DFT results

At the dielectric-dependent PBE0 level, amorphous Ga0.8Si0.2O1.6 on GaN (remark: a learned potential made the glass) shows a calculated Eg,ins of 5.64 eV.